O vacancy with added F near the interface of nitrided SiO2 on the polar faces of 4H-SiC, 0.9 Å deep in nitrided amorphous SiO2, counted from interface 1 (Si face (0001) of 4H-SiC); HSE06 (remark: one site in one model; this method missed its lab check); isotropic Si-29 hyperfine coupling of the atom with the most spin (charge state 0): -580.7 MHz